* reaction cyclo[CH(Si)CHCHCHCH]* → (Cp)* + Si* on Si-terminated PtSi(011) (axes b < a < c): harmonic transition-state theory on RPBE//rev-vdW-DF2 log10(kf/s⁻¹) at 200 °C 6.9, log10(kf/s⁻¹) at 300 °C 8.1, log10(kf/s⁻¹) at 400 °C 9.0, common logarithm of the rate constant of the back reaction in s⁻¹ per site, at 300 °C and unit coverages 9.6
* Ir(CH2CHCH2)2 dissociation into Ir(CH2CHCH2) and CH2CHCH2 on the Si-terminated (011) surface of IrSi (lattice axes b < a < c): optB88-vdW//rev-vdW-DF2 (remark: this method puts whole depositions too far uphill) reaction energy with each species adsorbed separately -0.57 eV
* B-substituted Al3Ta(110) (Al-terminated, one Al → B, site depth 4.0 Å): rev-vdW-DF2 Δz of B from the topmost clean-surface atoms (positive outward) -4.02 Å, B offset from the lattice site 0.05 Å, B–Ta nearest-neighbour distance 2.46 Å, B–Al nearest-neighbour distance 2.86 Å, Bader net atomic charge Q(B) -1.00 e, max. host atom displacement 0.30 Å
* copper (Fm-3m), Ta_Cu–Cl_Cu defect pair, 108-site supercell, 4.58 Å apart, on lattice sites 4.37 Å apart, sharing 2 host neighbours: DFT (r2SCAN) change in relaxation volume upon pair formation 0.1 Å3, largest displacement among the host lattice atoms 0.11 Å, q_Bader(Ta) 1.16 e, minimum Ta-Cu distance 2.58 Å, Ta off-site displacement 0.02 Å, q_Bader(Cl) -0.61 e